First-principles data

| compound | space group | case | functional | result | experiment |
|---|---|---|---|---|---|
| tetragonal barium calcium tungstate | I4/m, no. 87 | - | HSE06+BSE | binding energy of the lowest direct exciton 0.881 eV; refractive index at 589 nm with excitons 2.186 | - |
| InNbO4 | P2/c | - | G0W0+BSE | binding energy of the lowest direct exciton 0.552 eV; energy of the lowest bright exciton 4.461 eV; refractive index at 589 nm with excitons 2.333 | - |
| tetragonal TiGeO₄ | I4̄m2, no. 119 | under biaxial strain of -2% in the (001) plane | HSE06+BSE | binding energy of the lowest direct exciton 0.439 eV; energy of the lowest bright exciton 3.945 eV; refractive index at 589 nm with excitons 2.310 | - |
| orthorhombic Al₂PTaO₈ | Cmmm, no. 65 | - | HSE06+BSE | binding energy of the lowest direct exciton 0.722 eV | - |
| CsCl-type CsI | Pm-3m | at 2 GPa | HSE06+BSE | binding energy of the lowest direct exciton 0.484 eV; energy of the lowest bright exciton 4.583 eV; refractive index at 589 nm with excitons 2.096 | CsI (Pm-3m) at ambient pressure: refractive index = 1.79 (single crystal, at 565 nm, Tl-activated) |
| scheelite-type yttrium orthovanadate | I4₁/a, no. 88 | - | HSE06+BSE | binding energy of the lowest direct exciton 1.272 eV; energy of the lowest bright exciton 3.499 eV; refractive index at 589 nm with excitons 2.216 | YVO4 (zircon type, I41/amd): refractive index = 1.98 (at 589 nm, synthetic) |
| trigonal Al₂ScN₃ | P3m1, no. 156 | under 16 GPa pressure | HSE06+BSE | binding energy of the lowest direct exciton 0.481 eV; energy of the lowest bright exciton 3.891 eV; refractive index at 589 nm with excitons 2.449 | - |
| LiO | P42/mnm | +1.6% uniaxial strain along [100], other dimensions held | HSE06+BSE | binding energy of the lowest direct exciton 3.848 eV; energy of the lowest bright exciton 4.931 eV | - |